DFT results

PET-OMat-S (machine-learned potential) gives CaBe2Ge2-type YIr₂Si₂ (ε_[001] = +2.4%, uniaxial) an elastic strain energy of 5.103 meV/atom and a σ (uniaxial, tension positive) of 3.989 GPa.